Computed values

formula & symmetry & system & method & remark & result \\
\hline
tetragonal BaPbTi$_2$O$_6$ & P4/mmm & - & GGA-PBEsol & - & E$_{form}$ -2.81 eV per atom \\
rhombohedral Sb$_2$Te$_3$ & R-3m & at 1.5 GPa & CHGNet 0.3.0+D3(BJ) (machine-learned potential) & - & lowest optical-branch frequency at the BZ center (negative for an imaginary mode) 16.60 cm^-1 \\
monoclinic Fe$_3$Co$_8$Pd & P2/m & +1% biaxial strain in the (010) plane & EAM (force field) & - & ΔE vs. the undeformed cell 0.461 meV atom⁻¹; mean in-plane stress σ$_∥$ (positive = tensile) 0.619 GPa \\
triclinic WSTe & P1 & - & MACE-MPA-0+D3(BJ) (machine-learned potential) & - & volume per atom 21.7 Å³ per atom \\
monoclinic ordered Ga$_{0.5}$Al$_{0.5}$P & Cm & - & GGA-PBE & - & minimum first-shell distance around Al 2.380 angstrom; distance from Al to its farthest first-shell neighbor 2.382 angstrom \\
orthorhombic Mn$_2$Zn$_2$N & Cmmm & on the lattice of Mn2Co2N & GGA-PBEsol & - & total magnetic moment per atom 0.73 μB per atom \\
MgZnSSe & Pmm2 & +1% uniaxial strain along [001] & r²SCANh & - & computed E$_g$ 3.12 eV \\
orthorhombic ordered Ta$_{0.25}$Nb$_{0.75}$C & Pmmm & +1.5% uniaxial strain along [001] & r²SCAN & - & distance from Nb to its farthest first-shell neighbor 2.267 angstrom; average strain perpendicular to the loading direction -0.381 % \\
tetragonal Hf$_2$ZrTiO$_8$ & I-42m & -2% uniaxial strain along [110] & r²SCAN & - & m$_h$* (harmonic average over directions) 1.709 m_e; ΔE vs. the undeformed cell -0.656 meV atom⁻¹; uniaxial normal stress (compression negative) 0.246 GPa \\
trigonal ordered In$_{0.75}$Ga$_{0.25}$N & P3m1 & - & GGA-PBE & doubtful: it includes the strain energy of another functional's geometry & E$_{form}$ 0.03 eV per atom \\
HfSi5N8 & R-3m & - & r²SCAN+rVV10 & - & computed E$_g$ 2.43 eV \\
rhombohedral CdSnN$_2$ & R3m & - & PET-MAD-S 1.6 (machine-learned potential) & - & E$_{form}$ 0.25 eV per atom \\